First-principles data

wurtz-stannite MgCu2SiS4, Cr at the Cu position, 1 in 8
functional: optB88-vdW
cell spin magnetic moment: 5 μB
largest single-site spin moment (m_max): 4.325 μB

cubic Sc2PtPd (Fm-3m, cubic), neutral Pd-on-Pt antisite defect, 32-atom cell, from the pure elements
functional: TM
energy of formation: 0.7 eV

orthorhombic HfTiGe2O8 (Imm2, orthorhombic), neutral O vacancy defect (site 2 of 4), 24-atom cell
functional: DD-RSH-CAM
calculated maximum gap around the Fermi energy: 2.953 eV
calculated energy gap between occupied and unoccupied states: 2.953 eV

trigonal CaAcOsO6 (P312, trigonal), Br at the O position, 1 in 18
functional: DFT-r2SCAN
a-axis lattice constant: 5.564 angstrom
lattice parameter c: 5.268 angstrom
mean nearest-neighbor distance d_NN of the dopant site: 2.612 angstrom
relative variation of the volume per atom: 2.764 %

tetragonal Be2SnSiAs4 (I-4, tetragonal)
functional: DFT-PBEsol
mean atomic volume: 20 A^3/atom

Zr6VTe2 (P-62m), Br substituting for Te, 16.7% Br
functional: DFT-PBEsol
average DOS within approximately ±0.4 eV of the Fermi level: 0.899 states/eV per atom

alpha-Mg2C3, (001) face, 5.6 Å film
functional: SCAN
E_vac − E_CBM: 2.5 eV

tetragonal Ti5AlSb2 (I4/mcm, tetragonal), (101) face, 4.6 Å film
functional: HISS
remark: doubtful: it includes the strain energy of another functional's geometry
E_surf: 1.7 J/m2

tetragonal LiAgCl2 (I-42d, tetragonal)
functional: DFT-PBEsol
calculated maximum gap around the Fermi energy: 2.482 eV
calculated energy gap between occupied and unoccupied states: 2.482 eV

monoclinic MoAs2 (C2/m, monoclinic), (010) face, 9.8 Å film
functional: rev-vdW-DF2
WF: 4.8 eV

trigonal La2Pd6Sn (P-3, trigonal), neutral La self-interstitial, 27-atom cell
functional: TM
remark: doubtful: the average over energy may be far from the value at the Fermi level itself, and can even change the other way
average DOS within approximately ±0.4 eV of the Fermi level: 0.510 states/eV per atom

rhombohedral LaYSeS (R3m, rhombohedral)
functional: PET-OMat-S (machine-learned potential)
polycrystalline shear modulus in the Voigt-Reuss-Hill approximation: 32.99 GPa
Hill Young's modulus E_H: 86.44 GPa
second-order elastic constant C11: 113.6 GPa
second-order elastic constant C12: 46.07 GPa
second-order elastic constant C13: 65.27 GPa
second-order elastic constant C33: 103.2 GPa

ZrTiAs2 (P63mc), (11-20) surface, 7.4 Å film
functional: DFT-r2SCAN
WF: 4.2 eV

monoclinic MgSbSe2I (C2/m, monoclinic), (100) face, 6.6 Å film
functional: GW (G₀W₀@PBEsol)
calculated E_g (direct): 2.428 eV

tetragonal GeS2 (P4_2/nmc, tetragonal), Si at the Ge position, 1 in 8
functional: DFT (LDA)
remark: doubtful: it includes the strain energy of another functional's geometry
ΔE_sub: -1.0 eV

Sc3Zr (P-6m2), (11-20) surface, 6.5 Å film
functional: DFT (LDA)
remark: doubtful: it includes the strain energy of another functional's geometry
E_surf: 1.5 J/m2